LAK on r²SCAN geometries predicts that β-Ga2O3 (C2/m) containing Ce_Ga defects at 9.5×10²⁰ cm⁻³ (2.5% of all Ga sites) (ordered neutral dopants, site CN = 6 (O neighbors), undoped-host lattice (r2SCAN), w/o SOC) (remark: not checked against measurements; dopant states pin the Fermi level, so the carrier count is an estimate) has a mean energy of the minority-spin Ce f level in the conduction band (above the valence band edge) of 6.16 eV, a bottom of the minority-spin Ce f level in the conduction band (above the valence band edge) of 5.87 eV, a top of the minority-spin Ce f level in the conduction band (above the valence band edge) of 6.80 eV, a filling of the minority-spin Ce f level in the conduction band of 0.0 % and a share on Ce of the minority-spin Ce f level in the conduction band of 78 %.
LAK on r²SCAN geometries gives InGaZnO4:Ce (R3m, 25% substitution on the In site, [Ce] = 3.1×10²¹ cm⁻³) (Ga and Zn ordered into separate layers, periodic impurities in the neutral charge state, lattice vectors from r2SCAN before doping, SOC off) (remark: not checked against measurements; dopant states pin the Fermi level, so the carrier count is an estimate) a mean energy of the minority-spin Ce f level in the conduction band (above the valence band edge) of 5.27 eV, a bottom of the minority-spin Ce f level in the conduction band (above the valence band edge) of 5.04 eV, a top of the minority-spin Ce f level in the conduction band (above the valence band edge) of 5.78 eV, a filling of the minority-spin Ce f level in the conduction band of 0.0 % and a share on Ce of the minority-spin Ce f level in the conduction band of 90 %.